SnCdPbTe3 (space group P3m1), neutral antisite Sn on the Te sublattice (next to 3 Pb and 3 Sn), 24-atom cell, from the pure elements / DFT-LDA (remark: doubtful) / defect formation enthalpy ΔH_f: 1.30 eV
BAs (space group P3m1), sheet, 1 layer / GLLB-SC (remark: doubtful) / harmonic mean of the directional hole effective masses: 0.186 m₀
SnGe (space group Pmma), (001) surface, 12.3 Å film, hydrogen-capped / DFT (PBE) (remark: doubtful: it includes the strain energy of another functional's geometry) / surface formation energy with respect to the bulk and H2 molecules: 0.815 J m⁻²
Au4V (space group I4/m), (1 1 0) face, 4.6 Å film / DFT (PBEsol) / density of states N(E) averaged over approximately E_F ± 0.2 eV: 0.933 states/eV per atom / spin polarization P close to the Fermi level: 65.40 % / maximum spin magnetic moment on a single atom: 2.359 μ_B
Nb2Cr2CN (space group P4mm) / SevenNet-0 (machine-learned potential) / V/N: 11.3 Å3/atom
IrCuAl2 (space group P4/mmm), Zn substituting for Al, 25% Zn / r2SCAN meta-GGA / lattice parameter a: 2.978 Å / c-axis lattice parameter: 5.943 Å / mean dopant–neighbour distance over the 8 closest atoms: 2.592 Å / lattice volume change on a per-atom basis: -0.028 %
Ni6SiSe2 (space group I4mm), (1 0 0) face, 5.3 Å film / DFT (PBE) (remark: doubtful: it includes the strain energy of another functional's geometry) / surface energy σ: 1.38 J m⁻²
Mg3HgSTe3 (space group P3m1), (11-20) surface, 6.7 Å film / PW91 / E_vac − E_CBM: 3.18 eV
rock salt RbF (space group Fm-3m), (0 0 1) face, 14.4 Å film / HSE06@PBE / computed E_g^dir: 6.876 eV; vs experimental value: bulk RbF (NaCl structure, Fm-3m): band gap 10.3 eV
HfSiC2 (space group P3m1), neutral Hf vacancy defect (site 1 of 3), 36-atom cell / DFT (PBE) (remark: doubtful: the moment doesn't fit the electron count, so bands are partly filled on this k-mesh) / computed maximum gap around the Fermi energy: 0.242 eV / computed energy gap between occupied and unoccupied states: 0.000 eV
rhombohedral AlLaO3 (space group R-3c), Hf replacing La, 1 in 8 / r2SCAN meta-GGA (remark: doubtful: it includes the strain energy of another functional's geometry) / ΔE_sub: 4.54 eV
GaIn2Te2Se (space group P3m1) / DFT (PBEsol) / density of states N(E) averaged over approximately E_F ± 0.4 eV: 0.409 states/eV per atom
Ti2HfN3 (space group P-3m1) / DFT (PBE) / lattice parameter a: 3.093 Å / c-axis lattice parameter: 7.495 Å / density ρ: 8.456 g/cm³ / average nearest-neighbor distance: 2.166 Å / smallest interatomic separation: 2.138 Å
PtSnS2Se2 (space group P2/m), 2D form, 3 layers / rev-vdW-DF2 / effective mass of electrons: 0.77 m₀
layered MoLiO2 (space group R-3m), (11-20) face, 4.1 Å film / DFT (PBEsol) / surface energy σ: 1.93 J m⁻²
Sc2YN3 (space group P-3m1), Ti replacing Sc, 1 in 8 / PET-OMat-S (machine-learned potential) / ΔE_sub: 0.44 eV